First-principles data

V₂TaSn [Cmcm] (-0.75% (001) biaxial strain) was studied in revTPSS, where its N(E) within ~0.2 eV of EF equals 0.850 states/eV per atom.
Rb₂ZnGeSe₄ [I4̄2m] (-3% (100) biaxial strain, out-of-plane dimension fixed) was studied in HSE06, where its calculated VBM–CBM gap equals 2.62 eV.
RuAsSe [P2₁/c] (in the FeAsSe lattice) was studied in HSE06, where its avg. NN distance rNN equals 2.352 Å and its average distance from the Ru site to its 6 nearest neighbors equals 2.367 Å.
CsRb₂I₃ [P3̄m1] was studied in HSE06 (remark: without LO-TO splitting), where its highest optical phonon frequency at Γ equals 85 cm⁻¹.
Within SCAN+rVV10, MgAl2SiO6 [R-3] is found to have a formation energy of -3.17 eV per atom.
Within PBEsol+DMFT, TiGeSi [F222] is found to have a largest persistent d-electron local moment in the paramagnet of 0.064 Bohr magnetons, a largest instantaneous d-shell magnetic moment of 1.635 Bohr magnetons and a quasi-particle mass in units of the bare band mass of 1.106.
Within OFR2, Ti₂SiC [P6₃/mmc] is found to have a formation energy of -0.88 eV per atom.
Ba2SnPbO6 [Fm-3m] was studied in LDA, where its bulk modulus equals 137 GPa.
Within PET-OMAD-S (machine-learned potential), Ga₄PAs₂Sb [P4̄2m] is found to have a polycrystalline shear modulus in the Voigt-Reuss-Hill approximation of 37.25 GPa, a VRH-averaged elastic modulus E of 93.06 GPa, a stiffness matrix element C11 of 96.38 GPa, a stiffness matrix element C12 of 43.78 GPa, a stiffness matrix element C13 of 45.40 GPa and a stiffness matrix element C33 of 94.92 GPa.
Within optPBE-vdW, Cs₅HBr₃F [Cm] is found to have a volume of 41.1 Å^3/atom.
Within PBEsol, TaV₂SiC₄ [P3m1] (+2% (101̄0) biaxial strain) (remark: without LO-TO splitting) is found to have a highest optical phonon frequency at Γ of 721 cm⁻¹.
Within PET-OMat-S (machine-learned potential), V5Al [Cmmm] is found to have a formation energy of -0.11 eV per atom.
HfTiNiSi₃ [Amm2] was studied in MACE-MPA-0 (machine-learned potential), where its formation energy equals -0.55 eV per atom.
YRu₂P₂ [I4/mmm] was studied in HSE06, where its lowest zone-center optical phonon frequency (negative if imaginary) equals 108.2 cm⁻¹.
HgGaCl [P3m1] was studied in vdW-DF-cx, where its formation energy equals -0.44 eV per atom.
WTiSi₂ [P2₁/m] was studied in r²SCAN+SOC, where its formation energy equals -0.38 eV per atom.